Calculated properties

In₃CdZn₂P₃Se₃ (Cm); PBEsol; longitudinal sound velocity vl (polycrystalline): 4.411 km s⁻¹; S-wave velocity of the polycrystalline material: 2.314 km s⁻¹; elastic Debye temperature θD: 263.9 K
In₄NbHf₇ (Cm); PBEsol (remark: doubtful: it relaxed to a cell whose proportions differ from the given one's by over 8%); longitudinal sound velocity vl (polycrystalline): 3.894 km s⁻¹; S-wave velocity of the polycrystalline material: 2.014 km s⁻¹; elastic Debye temperature θD: 244.1 K
AlCuPtPd (Fmmm); HSEsol; longitudinal sound velocity vl (polycrystalline): 4.967 km s⁻¹; S-wave velocity of the polycrystalline material: 2.463 km s⁻¹; elastic Debye temperature θD: 346.9 K
B₃AlNAs₂P (Amm2); GFN1-xTB (tight binding); longitudinal sound velocity vl (polycrystalline): 7.790 km s⁻¹; S-wave velocity of the polycrystalline material: 4.575 km s⁻¹; elastic Debye temperature θD: 649.2 K
AlMn₂Si (I4/mmm); PBEsol; longitudinal sound velocity vl (polycrystalline): 7.131 km s⁻¹; S-wave velocity of the polycrystalline material: 3.906 km s⁻¹; elastic Debye temperature θD: 568.6 K
Ni₄PtMn₃ (Cmmm); PBEsol; longitudinal sound velocity vl (polycrystalline): 5.325 km s⁻¹; S-wave velocity of the polycrystalline material: 2.747 km s⁻¹; elastic Debye temperature θD: 401.4 K
GaAl2In3P3Sb3 (Pmm2); r2SCAN; longitudinal sound velocity vl (polycrystalline): 4.721 km s⁻¹; S-wave velocity of the polycrystalline material: 2.668 km s⁻¹; elastic Debye temperature θD: 294.1 K
In2Al3GaAs4Sb2 (P1); r2SCAN; longitudinal sound velocity vl (polycrystalline): 4.770 km s⁻¹; S-wave velocity of the polycrystalline material: 2.714 km s⁻¹; elastic Debye temperature θD: 300.9 K